Simulation summary

bcc tungsten (110) junction containing 45.8 oxygen atoms per square nanometre at the interface, stack order bottom → top, close-packed rows ∥ by r2SCAN meta-GGA (remark: this method missed its lab check; an idealized interface; the parted faces rebuild; a small or negative work is unsure; it has moments that may be an artifact; a lower structure may exist) -> work of separation (at the weakest cut) 0.11 J/m²
Σ99 (771)[1-10] STGB in FCC copper by r2SCAN meta-GGA (remark: not checked against measurements) -> work of separation 2.98 J/m²
Σ75 (7-51)[11-2] symmetric tilt grain boundary in bcc Mo by r2SCAN meta-GGA (remark: not checked against measurements) -> work of separation 4.47 J/m²
the Σ55 (9-52)[11-2] symmetric tilt grain boundary in fcc Ir by r2SCAN meta-GGA (remark: not checked against measurements) -> work of separation 4.58 J/m²
Σ65 (740)[001] symmetric tilt grain boundary in fcc Rh by GGA-PBEsol (remark: not checked against measurements) -> work of separation 4.30 J/m²